{"compound": "methylated a-SiO2 representing SiOCH, with surface densities of 2.8 nm⁻² for Si-CH3 and 1.4 nm⁻² for OH", "system": "reaction O-H* + Hf(MeCp)2Me(OMe) → O-Hf(MeCp)2(OMe)* + CH4 (Hf(MeCp)2Me(OMe) = methoxo(methyl)bis(methylcyclopentadienyl)hafnium), 1.45 nm² cell, gas at 10 Pa", "method": "transition-state theory on rev-vdW-DF2//r²SCAN+rVV10", "remark": "this method missed its lab check on sticking probabilities; one patch of a glass that a learned potential made; the slab may have a lower form; with estimated vibrations", "common logarithm of the net per-site reaction rate in s⁻¹ at 150 °C, competition from other reactions ignored": -1.2, "common logarithm of the net per-site reaction rate in s⁻¹ at 250 °C, competition from other reactions ignored": -1.6, "common logarithm of the net per-site reaction rate in s⁻¹ at 350 °C, competition from other reactions ignored": -1.8, "common logarithm of the net per-site reaction rate in s⁻¹ at 450 °C, competition from other reactions ignored": -1.9}